Simulation summary

* KNaMoO4 (P21/m): r2SCAN meta-GGA volume 17.9 Å³ per atom
* CaY2Ge4O12 (Cmme): HSE06 hybrid DFT calculated band gap 5.23 eV